SevenNet-l3i5 (machine-learned potential) run on NbP in P63/mmc finished: energy relative to the I41md structure = 357.6 meV/atom